When 3C-SiC:SV⁰ [cap: Sn, strain (%): (−2, −2, +2)] is calculated with VASP (PBE, k-mesh), the zero-phonon line is 0.6513 eV, the radiative lifetime (τr) is 611 ns and the Stark-shift dipole moment in the z direction is -1.42 D.
We ran ΔSCF r2SCAN on VV⁰ (Sn+Sn+Sn cap) in 3C-SiC at strain ε = (+2, +2, +2)% and found that its zero-phonon line is 0.8458 eV.
When strained hexagonal BN (ε = (+1, 0)%) with C impurities at (0,0), (1,0) and (2,1) on the boron sublattice and at (-1,0), (0,-1) and (0,0) on the nitrogen sublattice is calculated with our DFT code (PBE), the zero-phonon line is 1.430 eV, the Huang-Rhys coupling constant S is 2.14, the difference dipole moment is 17.6 D and the excitation energy of the triplet state is 1.01 eV.
When diamond NV⁻ (cap Si+Si) is calculated with ΔSCF r2SCAN, the zero-phonon line is 1.578 eV.